| Formula | Symmetry | Method | Result | experimental value |
|---|---|---|---|---|
| 211 MAX phase AlZr2C | - | LDA | ρ 5.52 g/cm³; energy relative to the most stable decomposition products 26 meV/atom; N(EF) 0.31 per eV per atom | density = 5.3 g/cm³ (theoretical density from lattice parameters) |
| ZnAg2SiTe4 | #121 | r2SCAN+rVV10 | ρ 5.78 g/cm³; energy relative to the most stable decomposition products 34 meV/atom; cohesive energy (E_coh) 3.02 eV atom⁻¹ | - |
| In2GeTe | I-42d | PBEsol | ρ 5.53 g/cm³; energy relative to the most stable decomposition products 44 meV/atom; N(EF) 0.00 per eV per atom | - |
| Hg8Zn3TiTe12 | P1 | r2SCAN+rVV10 | ρ 7.14 g/cm³; energy relative to the most stable decomposition products 59 meV/atom; cohesive energy (E_coh) 2.19 eV atom⁻¹ | - |
| wurtzite AlN | #186 | r2SCAN+rVV10 | ρ 3.29 g/cm³; energy relative to the most stable decomposition products -1665 meV/atom; cohesive energy (E_coh) 5.96 eV atom⁻¹ | density = 3.25 g/cm³ (ceramic), cohesive energy = 5.76 eV per atom (heats of formation) |
| YS2 | #14 | r2SCAN | ρ 4.19 g/cm³; energy relative to the most stable decomposition products 19 meV/atom; cohesive energy (E_coh) 5.32 eV atom⁻¹ | YS2 (phase not stated): density = 4.35 g/cm³ (x-ray) |
| Sn3Ru2 | #121 | r2SCAN | ρ 7.95 g/cm³; energy relative to the most stable decomposition products 179 meV/atom; cohesive energy (E_coh) 4.41 eV atom⁻¹; N(EF) 0.85 per eV per atom | - |
| Cu3AlS4 | I-42m | r2SCAN | ρ 4.01 g/cm³; energy relative to the most stable decomposition products 11 meV/atom; cohesive energy (E_coh) 4.02 eV atom⁻¹; N(EF) 0.80 per eV per atom | - |